First-principles data

Compound  Symmetry  Case  Theory  Result
HfTaZn₂  P4/mmm, tetragonal  -  DFT-PBEsol  stiffness matrix element C13 114.4 GPa; stiffness matrix element C33 189.1 GPa; stiffness matrix element C44 110.2 GPa; intraband plasma frequency ωp (isotropic average) 5.036 eV; free-carrier plasma energy in the ab plane 5.585 eV; intraband plasma energy for polarisation parallel to the c axis 3.698 eV
Co₂C  Pnnm, orthorhombic  +2.4% uniaxial strain along [100], other dimensions held  DFT (LDA)  DOS near EF (about ±0.2 eV) 1.033 states/eV per atom